HCOOH* → HCO* + OH* on CO-precovered Ru(0001) (9.8 CO/nm²), 1.02 nm² cell
functional: optB88-vdW//rev-vdW-DF2
remark: the same calculation in rev-vdW-DF2 missed its lab check on clean surfaces' barriers; the barrier may be too high, as the path starts above the reactants' lowest state
activation barrier from the adsorbed reactant: 1.13 eV
reverse activation barrier from the separately adsorbed products: 1.07 eV
energy of the transition state less that on the clean surface, both relative to the gas: 0.47 eV

reaction Mo(C6H6)2* → Mo(cyclo[CCHCHCHCHCH])(C6H6)* + H* on Mo(110) precovered with 9.1 NH per nm², 1.75 nm² cell
functional: optB88-vdW//rev-vdW-DF2
remark: the same calculation in rev-vdW-DF2 missed its lab check on clean surfaces' barriers; the layer rearranges into a higher form than its reference, and a lower one may exist; the barrier may be too high, as the path starts above the reactants' lowest state
activation barrier from the adsorbed reactant: 0.78 eV